Simulation summary

Task: estimate the optB88-vdW//rev-vdW-DF2 result for N2O* dissociation to NO* and N* on the Ir(111) surface with 1.9 preadsorbed EtCp ligands per nm² (simulation cell of 1.61 nm² in the surface plane) (remark: the same calculation in rev-vdW-DF2 missed its lab check on clean surfaces' barriers; the clean surface's cell may differ in width).
Answer: coverage-induced shift of the transition-state energy from its clean-surface value, both relative to the gas phase -0.03 eV

Task: estimate the RPBE//rev-vdW-DF2 result for the reaction Ru(C6H6)(tmm)* + O* → Ru(CH2C(CH)CH2)(C6H6)* + OH* on Ru(0001) precovered with 10.1 O per nm² (1.59 nm² cell, tmm: trimethylenemethane) (remark: the clean surface's cell may differ in width).
Answer: coverage-induced shift of the transition-state energy from its clean-surface value, both relative to the gas phase 1.18 eV

Task: estimate the r2SCAN+rVV10//rev-vdW-DF2 result for Mo((CH3)3CN)2Cl2* → Mo(CH3C(CH2)(CH3)N)((CH3)3CN)Cl2* + H* on Mo(110) with 14.3 Zn nm⁻² preadsorbed (simulation cell of 1.75 nm² in the surface plane) (remark: the same calculation in rev-vdW-DF2 missed its lab check on clean surfaces' barriers; the clean surface was searched harder than the layer).
Answer: coverage-induced shift of the transition-state energy from its clean-surface value, both relative to the gas phase 5.15 eV

Q: What does RPBE//rev-vdW-DF2 give for the reaction SiH3CH3* → CH3* + SiH3* on Ni/Si-terminated NiSi(111) precovered with 2.6 Si per nm² (1.16 nm² cell) (remark: the clean surface was searched harder than the layer; it binds differently on the clean surface)?
A: The coverage-induced shift of the transition-state energy from its clean-surface value, both relative to the gas phase is 0.33 eV.

Q: What does RPBE//rev-vdW-DF2 give for decomposition of SiHI2* to SiI2* + H* on Ru/Si-terminated RuSi(110) in the CsCl structure type, preloaded with 14.4 F/nm² (simulation cell of 0.97 nm² in the surface plane) (remark: the layer has a lower arrangement that the search missed; the surface itself rearranges; the layer rearranges into a lower form than its reference; the search may have missed a lower arrangement of the layer; may include a further rebuilding of the surface; the layer is metastable; only an estimate, as no saddle converged)?
A: The coverage-induced shift of the transition-state energy from its clean-surface value, both relative to the gas phase is 2.64 eV.

Task: estimate the RPBE//rev-vdW-DF2 result for the reaction Ti(N(CH3)2)3(Cp)* → Ti(N(CH3)2)2(Cp)* + N(CH3)2* on Si-terminated C54-TiSi2(111) precovered with 2.8 (Cp) per nm² (simulation cell of 1.82 nm² in the surface plane) (remark: it binds differently on the clean surface).
Answer: coverage-induced shift of the transition-state energy from its clean-surface value, both relative to the gas phase 1.55 eV

Task: estimate the rev-vdW-DF2 result for the reaction TiCpCl3* → Ti(cyclo[CCHCHCHCH])Cl3* + H* on Al-terminated Al3Ti(110) precovered with 17.1 H per nm² (simulation cell of 1.4 nm² in the surface plane) (remark: this method missed its lab check on clean surfaces' barriers; the surface itself rearranges; the layer rearranges into a higher form than its reference, and a lower one may exist; the search may have missed a lower arrangement of the layer).
Answer: coverage-induced shift of the transition-state energy from its clean-surface value, both relative to the gas phase 0.03 eV

Task: estimate the r2SCAN+rVV10//rev-vdW-DF2 result for AlH(CH3)2* ⟶ AlH(CH3)* + CH3* on Al/Ir-terminated IrAl(110) with an F areal density of 9.8 atoms per nm² (simulation cell of 1.02 nm² in the surface plane) (remark: the same calculation in rev-vdW-DF2 missed its lab check on clean surfaces' barriers; the layer has a lower arrangement that the search missed; the saddle has no imaginary mode on a rigid slab; the surface itself rearranges; the layer rearranges into a higher form than its reference, and a lower one may exist; the search may have missed a lower arrangement of the layer; may include a further rebuilding of the surface; the clean surface was searched harder than the layer; the clean surface's value is doubtful).
Answer: coverage-induced shift of the transition-state energy from its clean-surface value, both relative to the gas phase -1.49 eV

Q: What does optB88-vdW//rev-vdW-DF2 give for the reaction Al(CH3)2Cl* → Al(CH3)2* + Cl* on Al/Ni-terminated NiAl(110) precovered with 3.7 (Cp) per nm² (1.64 nm² cell) (remark: the same calculation in rev-vdW-DF2 missed its lab check on clean surfaces' barriers; only an estimate, as no saddle converged; it binds differently on the clean surface; the clean surface's cell may differ in width)?
A: The coverage-induced shift of the transition-state energy from its clean-surface value, both relative to the gas phase is 1.03 eV.

Task: estimate the rev-vdW-DF2 result for the reaction MoH2Cp2* → MoHCp2* + H* on Si-terminated tetragonal MoSi2(112) precovered with 7.3 H per nm² (1.65 nm² cell) (remark: this method missed its lab check on clean surfaces' barriers; the surface itself rearranges; the clean surface was searched harder than the layer; the clean surface's value is doubtful).
Answer: coverage-induced shift of the transition-state energy from its clean-surface value, both relative to the gas phase 0.20 eV

Q: What does optB88-vdW//rev-vdW-DF2 give for the reaction Sc(MeCp)3* → Sc(MeCp)2* + (MeCp)* on Al/Sc-terminated Al3Sc(111) precovered with 2.5 CH3CH(CH2)CH3 per nm² (simulation cell of 2.03 nm² in the surface plane) (remark: the same calculation in rev-vdW-DF2 missed its lab check on clean surfaces' barriers; the barrier may be too high, as the path starts above the reactants' lowest state; only an estimate, as no saddle converged; the clean surface's value is doubtful)?
A: The coverage-induced shift of the transition-state energy from its clean-surface value, both relative to the gas phase is 0.31 eV.

Task: estimate the rev-vdW-DF2 result for the reaction SiH3N(CH3)2* → SiH2N(CH3)2* + H* on Co/Si-terminated CoSi(100) precovered with 2.6 acac per nm² (1.56 nm² cell, acac: acetylacetonate) (remark: this method missed its lab check on clean surfaces' barriers; it binds differently on the clean surface; the clean surface's cell may differ in width).
Answer: coverage-induced shift of the transition-state energy from its clean-surface value, both relative to the gas phase 1.75 eV

Task: estimate the RPBE//rev-vdW-DF2 result for the surface step Si3H8* + Br* → SiH3SiH2SiH2* + HBr* on the Si-terminated Mo3Si(110) surface carrying 7.4 preadsorbed Br per nm² (simulation cell of 1.35 nm² in the surface plane) (remark: the barrier may be too high, as the path starts above the reactants' lowest state; the layer rearranges into a higher form than its reference, and a lower one may exist; it binds differently on the clean surface).
Answer: coverage-induced shift of the transition-state energy from its clean-surface value, both relative to the gas phase 4.63 eV

Task: estimate the rev-vdW-DF2 result for the reaction Rh(acac)(cod)* → Rh(cyclo[CH2CH2CHCHCH2CHCHCH])(acac)* + H* on Rh(211) precovered with 11.2 H per nm² (1.78 nm² cell, acac: acetylacetonate, cod: 1,5-cyclooctadiene) (remark: this method missed its lab check on clean surfaces' barriers; the clean surface was searched harder than the layer; it binds differently on the clean surface).
Answer: coverage-induced shift of the transition-state energy from its clean-surface value, both relative to the gas phase 1.88 eV

Task: estimate the optB88-vdW//rev-vdW-DF2 result for the reaction SiH3CH3* → SiH2CH3* + H* on Si-terminated CoSi2(111) precovered with 3.4 acac per nm² (1.49 nm² cell, acac: acetylacetonate) (remark: the same calculation in rev-vdW-DF2 missed its lab check on clean surfaces' barriers; the layer has a lower arrangement that the search missed; the clean surface's cell may differ in width).
Answer: coverage-induced shift of the transition-state energy from its clean-surface value, both relative to the gas phase 0.82 eV

Q: What does RPBE//rev-vdW-DF2 give for the reaction Al(CH3)2Cl* → Al(CH3)Cl* + CH3* on Al-terminated RuAl(100) precovered with 3.1 (Cp) per nm² (simulation cell of 1.61 nm² in the surface plane) (remark: the saddle has no imaginary mode on a rigid slab; it binds differently on the clean surface; the clean surface's cell may differ in width)?
A: The coverage-induced shift of the transition-state energy from its clean-surface value, both relative to the gas phase is 1.63 eV.

Task: estimate the optB88-vdW//rev-vdW-DF2 result for the reaction Al(N(CH3)2)3* → Al(N(CH3)2)2* + N(CH3)2* on Al-terminated θ-CuAl2(001) precovered with 2.2 hfac per nm² (1.83 nm² cell, hfac: hexafluoroacetylacetonate) (remark: the same calculation in rev-vdW-DF2 missed its lab check on clean surfaces' barriers; the layer has a lower arrangement that the search missed; the surface itself rearranges; the layer rearranges into a higher form than its reference, and a lower one may exist; the search may have missed a lower arrangement of the layer; it binds differently on the clean surface).
Answer: coverage-induced shift of the transition-state energy from its clean-surface value, both relative to the gas phase 1.91 eV

Q: What does RPBE//rev-vdW-DF2 give for the reaction Ti(N(CH3)2)2Cl2* → Ti(CH3NCH2)(N(CH3)2)Cl2* + H* on Al-terminated γ-TiAl(110) precovered with 7.3 Cl per nm² (1.37 nm² cell) (remark: the layer has a lower arrangement that the search missed; the barrier may be too high, as the path starts above the reactants' lowest state; the surface itself rearranges; counts from the reactant's rearranged layer; the top may be too high, as its layer is in a higher form than the reactant's; the search may have missed a lower arrangement of the layer; may include a further rebuilding of the surface; the layer is metastable; the barrier may be too low, as DFT didn't follow the whole path; it binds differently on the clean surface)?
A: The coverage-induced shift of the transition-state energy from its clean-surface value, both relative to the gas phase is 1.90 eV.

Task: estimate the r2SCAN+rVV10//rev-vdW-DF2 result for the reaction HCN* → CH* + N* on Si-terminated NbSi2(10-12) precovered with 3.9 Si per nm² (1.53 nm² cell) (remark: the same calculation in rev-vdW-DF2 missed its lab check on clean surfaces' barriers; the search may have missed a lower arrangement of the layer; the clean surface was searched harder than the layer).
Answer: coverage-induced shift of the transition-state energy from its clean-surface value, both relative to the gas phase 0.71 eV

Q: What does r2SCAN+rVV10//rev-vdW-DF2 give for the dissociation of Si3H8* into SiH3SiHSiH3* and H* on the Si-terminated NiSi2(111) surface precovered with 15.6 Si atoms/nm² (simulation cell of 1.15 nm² in the surface plane) (remark: the same calculation in rev-vdW-DF2 missed its lab check on clean surfaces' barriers; it binds differently on the clean surface)?
A: The coverage-induced shift of the transition-state energy from its clean-surface value, both relative to the gas phase is 0.25 eV.